Computed values

DFT (PBEsol) predicts that tetragonal P42/nmc HfO$_2$ with Zr substituting 75% of the cations (cell and ions relaxed to zero stress, single Zr$_{24}$Hf$_8$O$_{64}$ SQS cell) (remark: not checked against measurements) has a ⟨ε$_∞$⟩ of 5.49.

rev-vdW-DF2 gives the band of the Si-N stretch of NH2 bonded to Si (mixed with the motion of the slab's own bonds; 2 modes per cell) at the reacting site before the step N-H* + SiMe3(NMe2) → N-SiMe2(NMe2)* + CH4 on NH$_2$/NH-terminated β-Si$_3$N$_4$(0001) (6.0 NH$_2$ nm⁻², 6.0 NH nm⁻²) (A$_{cell}$ = 1.5 nm²) (remark: not checked against measurements) an infrared band strength per cell for out-of-plane polarisation of 40 km/mol.

ωB97M-V/SMD//B3LYP-D4 predicts that the second intermediate in the aqueous cleavage of the Ge-O bond of Ge(OH)3-OGeH3 (a cluster model of GeO2) by F⁻ (3 further explicit waters, etchant at 1 mol/L, associative path; at this point: adduct) has a Ge-O Wiberg bond order (bond to the leaving group) of 0.30, a net atomic charge of the germanium centre from intrinsic atomic orbitals of 1.71 e, a q$_{IAO}$(leaving O) of -0.80 e and a bond order (Wiberg) of the new Ge–F linkage of 0.49.

r2SCAN+rVV10 predicts that NH$_3$ on chlorinated m-HfO$_2$($\bar{1}$11) with 2.3 on-top and 6.9 bridge-bonded Cl per nm² (not dissociated, surface concentration 0.76E14 cm-2) (remark: not checked against measurements) has a binding energy to the surface (negative if bound) of -0.67 eV.

r2SCAN-D4//ωB97X-D3(BJ) predicts that e + GeFI$_2$ → F + GeI$_2$+ + 2e (dissociative ionization, gas phase) (remark: not checked against measurements) has a thermochemical threshold at 0 K of 12.41 eV.

rev-vdW-DF2 predicts that the reaction SiCl* → Cl* + Si* on Si-terminated tetragonal MoSi2(112) precovered with 4.8 Si per nm² (lateral cell area: 1.24 nm²) (remark: this method missed its lab check on clean surfaces' barriers; the barrier may be far too high, as the path may not begin at the reactant's lowest pose; the surface itself rearranges; a lower path, on which other bonds change too, may exist) has a barrier height from the adsorbed reactant to the transition state of 0.99 eV.

CCSD(T)//ωB97X-D3(BJ) gives gaseous PH2(OEt) (name: ethoxyphosphine) (remark: not checked against measurements) an IP_vert of 9.92 eV and a first adiabatic ionization energy of 8.78 eV.

DFT (PBEsol) predicts that tetragonal (P42/nmc) Hf0.5Zr0.5O2 with Eu on 18.8% of the cation sites and compensating vacancies on 4.69% of the O sites (stress-free, one quasi-random Hf13Zr13Eu6O61 cell) (remark: not checked against measurements; the tetragonal cell is distorted, and is tetragonal only on average; nearer to cubic than to tetragonal) has a minimum pseudocubic lattice parameter of 5.137 Å, an intermediate pseudocubic lattice parameter of 5.147 Å and a longest pseudocubic axis of 5.147 Å.

rev-vdW-DF2 predicts that the surface step RhCl* -> Rh* + Cl* on MnP-type RhSi (011), Si-terminated, in the b < a < c axis setting (remark: this method missed its lab check) has a barrier height from the adsorbed reactant to the transition state of 0.26 eV.

rev-vdW-DF2 gives SiH3(NEt2) adsorbed on Ru(0001), with a quarter layer of O in hcp hollows (2×2) (not dissociated, surface concentration 0.99E14 cm-2) (remark: at best metastable, as a reacted form is lower in r2SCAN+rVV10) a shortest adsorbate–surface H–Ru distance of 1.74 Å.

harmonic transition-state theory on RPBE//rev-vdW-DF2 predicts that CH$_3$CH(a) → CH$_2$CH(a) + H(a) on the Si-terminated (110) face of Mo$_5$Si$_3$ has a log10 of the rate constant of the forward reaction in s⁻¹ at 200 °C of 2.3, a log10 of the rate constant of the forward reaction in s⁻¹ at 300 °C of 4.1, a log10 of the rate constant of the forward reaction in s⁻¹ at 400 °C of 5.3 and a log10 of the backward rate constant in site⁻¹ s⁻¹ at 300 °C and unit coverages of 5.1.

harmonic transition-state theory on r2SCAN+rVV10//rev-vdW-DF2 gives CH$_2$NH(a) → CHNH(a) + H(a) on the Si-terminated (10$\bar{1}$2) face of NbSi$_2$ (remark: the same calculation in rev-vdW-DF2 missed its lab check on barriers) a log10 of the rate constant of the forward reaction in s⁻¹ at 200 °C of 7.1, a log10 of the rate constant of the forward reaction in s⁻¹ at 300 °C of 8.1, a log10 of the rate constant of the forward reaction in s⁻¹ at 400 °C of 8.9, a log10 of the backward rate constant in site⁻¹ s⁻¹ at 300 °C and unit coverages of 6.9 and a log10 of the probability of reaction per surface impingement from the gas at 300 °C of 0.0.